{"formula": "AlN", "case": "(H_i + H_i) complex, charge 0, C3v symmetry, local vibrational mode: the highest of 3, mainly a stretch of H-H", "xc": "PBEsol at r2SCAN's lattice", "mode frequency (harmonic) [1/cm]": 4003}
{"formula": "β-Si3N4(0001) with surface densities of 6.0 nm⁻² for NH2 and 6.0 nm⁻² for NH", "case": "band of the rock of NH2 bonded to Si (2 modes per cell) at the reacting site before the step N-H* + SiMe3Cl → N-SiMe3* + HCl, A_cell = 1.5 nm²", "xc": "PBEsol", "remark": "such values missed their lab check in r2SCAN+rVV10", "mean harmonic wavenumber weighted by IR intensity [1/cm]": 869}
{"formula": "bixbyite In2O3", "sg": "Ia-3", "case": "(N_O + Si_In) complex, charge +3, C1 symmetry, local vibrational mode: the highest of 6, mainly a stretch of O-N", "xc": "PBEsol at r2SCAN's lattice", "remark": "its lab check passed, but had no case like this", "mode frequency (harmonic) [1/cm]": 1092}
{"formula": "gaseous MoF3⁻", "case": "quintet, anion of: molybdenum trifluoride", "xc": "ωB97X-D3(BJ)", "remark": "a ground state's spin is unsure", "harmonic normal-mode frequency no. 1 of 6 counted from the lowest [1/cm]": 87, "harmonic normal-mode frequency no. 2 of 6 counted from the lowest [1/cm]": 130, "harmonic normal-mode frequency no. 3 of 6 counted from the lowest [1/cm]": 212, "harmonic normal-mode frequency no. 4 of 6 counted from the lowest [1/cm]": 482, "harmonic normal-mode frequency no. 5 of 6 counted from the lowest [1/cm]": 486, "harmonic normal-mode frequency no. 6 of 6 counted from the lowest [1/cm]": 552}
{"formula": "pristine Si(001)(2×1)", "case": "band of the Si-H stretch of SiH bonded to three Si (one mode per cell) at the reacting site after the step GeH4(g) → GeH3* + H* (at neighbouring atoms of two dimers in one row (bare Si and bare Ge)), A_cell = 2.4 nm²", "xc": "rev-vdW-DF2", "remark": "the product may have lower forms", "harmonic normal-mode frequency [1/cm]": 2064}
{"formula": "H-passivated Ge(100)-2×1 surface made up of H–Ge–Ge–H dimers", "case": "band of the rock of CH3 bonded to C (the 2nd highest in wavenumber of 4 such; 3 modes per cell) at the reacting site after the step Ge-H* + Hf(NEtMe)4 → Ge-Hf(NEtMe)3* + HNEtMe, A_cell = 1.3 nm²", "xc": "PBEsol", "remark": "the product may have lower forms", "mean harmonic wavenumber weighted by IR intensity [1/cm]": 878}
{"formula": "monoclinic HfO2", "sg": "P2_1/c", "case": "(N_i + N_i) complex, charge +2, at a 3-fold site of O, C1 symmetry, local vibrational mode: the 2nd highest of 4", "xc": "HSE06 at r2SCAN's lattice", "remark": "its lab check passed, but had no case like this", "mode frequency (harmonic) [1/cm]": 1300}
{"formula": "gaseous VF3", "case": "name: vanadium trifluoride", "xc": "ωB97X-D3(BJ)", "harmonic normal-mode frequency no. 1 of 6 counted from the lowest [1/cm]": 117, "harmonic normal-mode frequency no. 2 of 6 counted from the lowest [1/cm]": 146, "harmonic normal-mode frequency no. 3 of 6 counted from the lowest [1/cm]": 190, "harmonic normal-mode frequency no. 4 of 6 counted from the lowest [1/cm]": 675, "harmonic normal-mode frequency no. 5 of 6 counted from the lowest [1/cm]": 679, "harmonic normal-mode frequency no. 6 of 6 counted from the lowest [1/cm]": 786}
{"formula": "GaN", "case": "point defect Si_N, charge 0, Cs but nearly C3v symmetry, local vibrational mode: the highest of 3, mainly a stretch of Ga-Si, in a phonon gap", "xc": "r2SCAN", "remark": "its lab check passed, but had no case like this", "mode frequency (harmonic) [1/cm]": 493, "harmonic vibrational frequency with silicon-30 substituted for the defect's silicon-28 atom [1/cm]": 481}
{"formula": "bare (0001)-oriented Ru", "case": "band of the Mo-O stretch of O bonded to Mo and Ru (one mode per cell) at the reacting site after the step MoOCl4 → MoOCl3* + Cl*, A_cell = 1.0 nm²", "xc": "PBEsol", "remark": "such values missed their lab check in r2SCAN+rVV10; the product may have lower forms", "harmonic normal-mode frequency [1/cm]": 749}
{"formula": "InGaZnO4", "sg": "P2/m", "case": "point defect F_i, Ga and Zn ordered in rows, charge -1, Cs symmetry, local vibrational mode: the highest of 3, mostly of atoms other than the defect's F", "xc": "PBEsol at r2SCAN's lattice", "remark": "its lab check passed, but had no case like this", "mode frequency (harmonic) [1/cm]": 720}
{"formula": "rutile TiO2", "sg": "P42/mnm", "case": "interstitial H next to interstitial H, charge +2, C1 symmetry, local vibrational mode: the 3rd highest of 4, a bend or wag of H across its bond to O", "xc": "r2SCAN", "remark": "the perfect host has unstable modes in r2SCAN", "mode frequency (harmonic) [1/cm]": 1070, "harmonic LVM frequency with one ¹⁶O located 0.98 Å from the defect H replaced by ¹⁸O [1/cm]": 1068}
{"formula": "α-cristobalite SiO2(101) with 4.9 single silanols per nm²", "case": "band of the symmetric Si-O stretch of O bonded to C and Si (mixed with the motion of the slab's own bonds; the lower in wavenumber of 2 such; one mode per cell) at the reacting site after the step O-H* + SiPh(OMe)3 → O-SiPh(OMe)2* + MeOH, 1.6 nm² cell", "xc": "r2SCAN+rVV10", "remark": "such values missed their lab check in r2SCAN+rVV10; the product may have lower forms; less sure, as it couples to atoms that were held", "harmonic normal-mode frequency [1/cm]": 656}
{"formula": "bare (110)-oriented Mo", "case": "band of the scissor of CH2 bonded to C and S (one mode per cell) at the reacting site after the step EtSH → SEt* + H* (EtSH dissociates at a bond to H), A_cell = 1.1 nm²", "xc": "r2SCAN+rVV10", "remark": "such values missed their lab check in r2SCAN+rVV10; the product may have lower forms", "harmonic normal-mode frequency [1/cm]": 1445}
{"formula": "monoclinic ZrO2", "sg": "P21/c", "case": "Hf on Zr's site next to interstitial H, charge -1, C1 symmetry, local vibrational mode: the highest of 3", "xc": "r2SCAN", "mode frequency (harmonic) [1/cm]": 1443, "harmonic vibrational frequency of the deuterated defect (H → D) [1/cm]": 1036}
{"formula": "theta-Al2O3", "case": "(F_O + H_i) complex, charge 0, at a 3-fold site of O, C1 symmetry, local vibrational mode: the highest of 3, mainly a stretch of Al-H", "xc": "HSE06 at r2SCAN's lattice", "remark": "rough, as the stretch pulls hard on its neighbours", "mode frequency (harmonic) [1/cm]": 1977}
{"formula": "gaseous WSF2", "case": "name: difluorosulfidotungsten", "xc": "ωB97X-D3(BJ)", "harmonic normal-mode frequency no. 1 of 6 counted from the lowest [1/cm]": 129, "harmonic normal-mode frequency no. 2 of 6 counted from the lowest [1/cm]": 173, "harmonic normal-mode frequency no. 3 of 6 counted from the lowest [1/cm]": 186, "harmonic normal-mode frequency no. 4 of 6 counted from the lowest [1/cm]": 616, "harmonic normal-mode frequency no. 5 of 6 counted from the lowest [1/cm]": 669, "harmonic normal-mode frequency no. 6 of 6 counted from the lowest [1/cm]": 723}
{"formula": "clean Si0.25Ge0.75(001)-2×1", "case": "band of the umbrella of SiH3 bonded to Si (one mode per cell) at the reacting site after the step SiH4(g) → SiH3* + H* (at the two atoms of one dimer (bare Si and bare Si)), A_cell = 2.5 nm²", "xc": "r2SCAN+rVV10", "remark": "the product may have lower forms", "harmonic normal-mode frequency [1/cm]": 857, "harmonic wavenumber ν̃ of the deuterated analogue (D instead of H) [1/cm]": 639}
{"formula": "Si0.5Ge0.5(100)-(2×1):H (one H bonded to each dimer atom)", "case": "band of the umbrella of CH3 bonded to Si (3 modes per cell) at the reacting site after the step Si-H* + SiMe3(NMe2) → Si-SiMe3* + HNMe2, A_cell = 1.2 nm²", "xc": "rev-vdW-DF2", "remark": "one random arrangement of the alloy; the product may have lower forms", "mean harmonic wavenumber weighted by IR intensity [1/cm]": 1228}
{"formula": "molybdenite (MoS2)", "sg": "P6_3/mmc", "case": "(N_S + H_i) complex, 2H polytype, at the measured lattice, charge 0, C3v symmetry, local vibrational mode: the 3rd highest of 5", "xc": "HSE06", "mode frequency (harmonic) [1/cm]": 623}
{"formula": "hydroxylated β-Ga2O3(010) bearing 5.8 terminal OH and 5.8 μ-OH per nm²", "case": "band of the O-H stretch of hydrogen-bonded OH bonded to two Ga (the 4th highest in wavenumber of 4 such; 2 modes per cell), A_cell = 1.4 nm²", "xc": "rev-vdW-DF2", "remark": "such values missed their lab check in r2SCAN+rVV10", "mean harmonic wavenumber weighted by IR intensity [1/cm]": 2697}
{"formula": "gaseous CF2I⁺", "case": "singlet, cation of: difluoroiodomethyl radical", "xc": "ωB97X-D3(BJ)", "harmonic normal-mode frequency no. 1 of 6 counted from the lowest [1/cm]": 309, "harmonic normal-mode frequency no. 2 of 6 counted from the lowest [1/cm]": 361, "harmonic normal-mode frequency no. 3 of 6 counted from the lowest [1/cm]": 585, "harmonic normal-mode frequency no. 4 of 6 counted from the lowest [1/cm]": 731, "harmonic normal-mode frequency no. 5 of 6 counted from the lowest [1/cm]": 1379, "harmonic normal-mode frequency no. 6 of 6 counted from the lowest [1/cm]": 1494}
{"formula": "gaseous RuOF⁻", "case": "quintet, anion of: fluorooxoruthenium", "xc": "ωB97X-D3(BJ)", "remark": "a ground state's spin is unsure", "harmonic normal-mode frequency no. 1 of 4 counted from the lowest [1/cm]": 126, "harmonic normal-mode frequency no. 2 of 4 counted from the lowest [1/cm]": 127, "harmonic normal-mode frequency no. 3 of 4 counted from the lowest [1/cm]": 456, "harmonic normal-mode frequency no. 4 of 4 counted from the lowest [1/cm]": 848}
{"formula": "4H-SiC", "case": "(Al_Si + C_Si) complex, 4H polytype, charge -1, C1 symmetry, local vibrational mode: the 3rd highest of 3, mostly of atoms other than the defect's C, in a phonon gap", "xc": "RPBE at r2SCAN's lattice", "remark": "its lab check passed, but had no case like this", "mode frequency (harmonic) [1/cm]": 680}